Simulation summary

* sapphire (aluminum(III) oxide), C_Al–La_Al pair, charge +2, spin 1/2, about C1 symmetry, nucleus: O with 2 Al at 1.83 to 1.85 Å, 1 O at 2.08 Å and 1 La at 2.14 Å, with the most spin: DD-PBE0 on HSE06 geometries ¹⁷O isotropic hyperfine coupling constant -104 MHz, axial component of the ¹⁷O hyperfine tensor, (A∥ − A_iso)/2 -88.4 MHz, ¹⁷O NQCC -9.46 MHz, site spin magnetisation (Voronoi-cell integration) 0.529 electrons